Q: What does HSE06 hybrid DFT give for TiRhCu [C2/c] (remark: without LO-TO splitting)?
A: The top zone-centre optical mode is 282 cm^-1.

Task: estimate the DFT (PBEsol) result for LaScNi2 [Amm2].
Answer: density of states within about 0.2 eV of the Fermi energy 0.728 states/eV per atom, average vF 3.415 10⁵ m/s, GH 27.23 GPa, modulus of elasticity (Hill average) 73.17 GPa, free-carrier plasma energy averaged over all directions 3.757 eV and directionally averaged resistivity–mean free path product 14.10 10⁻¹⁶ Ω m²

Q: What does GW (G0W0@r2SCAN) give for tetragonal WBaSe₄ [I4₁/a]?
A: The computed direct band gap is 2.221 eV.

Task: estimate the RS-DDH+SOC result for orthorhombic AgLi₃Ba₄As₄ [Imm2].
Answer: computed E_gap 1.2 eV

Q: What does DFT (PBEsol) give for cubic InAl₃Se₄ [Pm-3m] (-0.8% uniaxial strain parallel to [110]) (remark: without LO-TO splitting)?
A: The top zone-centre optical mode is 187 cm^-1.

Task: estimate the HSE06 hybrid DFT result for orthorhombic La₂Zn₂GeSn [Amm2].
Answer: density of states within about 0.4 eV of the Fermi energy 0.527 states/eV per atom

Task: estimate the HSE06 hybrid DFT result for rhombohedral Ga₄HgP₄Te [R3m].
Answer: volume 23 A^3/atom

Task: estimate the r2SCAN meta-GGA result for orthorhombic Mg₃CdS₃Se [Pmm2].
Answer: lowest zone-center optical phonon frequency (negative if imaginary) 57.86 cm^-1, average ε∞ 4.256 and long-wavelength index of refraction (isotropic average) 2.063

Q: What does LAK give for tetragonal Ac₂SeSCl₂ [P-4m2]?
A: The computed E_gap is 3.9 eV.

Task: estimate the DFT (PBEsol) result for CdPbF6 [R-3] (+3% biaxial strain in the (0001) plane).
Answer: lowest zone-center optical phonon frequency (negative if imaginary) 82.75 cm^-1

Task: estimate the DD-RSH-CAM result for rhombohedral In₂LaNaI₆ [R3].
Answer: computed direct band gap 4.132 eV

Q: What does PET-OMat-S (machine-learned potential) give for trigonal Al₃Ga₂BiAs₆ [P3m1] (remark: without LO-TO splitting)?
A: The top zone-centre optical mode is 347 cm^-1.